Calculated properties

1. Ru(CH2CHCHCH2)(PhEt)/purge/O2/purge/NH3/purge sequence for thermal ALD of Ru on Ru(0001), doses: 10 Pa for 2 s then 100 Pa for 10 s then 100 Pa for 10 s, with 5 s purges, PhEt: ethylbenzene: a mean-field microkinetic model on RPBE//rev-vdW-DF2 (worse than guessing on published processes) (remark: this model missed its lab check; the precursor already loosens a ligand as it lands; the model has no sink for the precursor's carbon, so any that stays limits growth; no growth of Ru, with solid RuO2 favoured; that may be false, as this functional puts deposition too far uphill) net Ru growth per cycle at 100 °C 0.00 atoms/nm²
2. thermal ALD of RuSi on Ru/Si-terminated CsCl-type RuSi(110) from Ru(acac)2(CO)2, then SiHCl3, then H2, doses: 10 Pa for 2 s then 100 Pa for 10 s then 100 Pa for 10 s, with 5 s purges, acac: acetylacetonate: a mean-field microkinetic model on RPBE//rev-vdW-DF2 (worse than guessing on published processes) (remark: this model missed its lab check; the model has no sink for the precursor's carbon, so any that stays limits growth; some by-products' volatility is assumed; saturation is unsure, as dense layers rebuild the surface; no growth of RuSi; that may be false, as this functional puts deposition too far uphill) net Ru growth per cycle at 100 °C 0.00 atoms/nm², net Si growth per cycle at 100 °C 0.00 atoms/nm², net Ru growth per cycle at 200 °C 0.00 atoms/nm², net Si growth per cycle at 200 °C 0.00 atoms/nm², net Ru growth per cycle at 300 °C 0.00 atoms/nm², net Si growth per cycle at 300 °C 0.00 atoms/nm²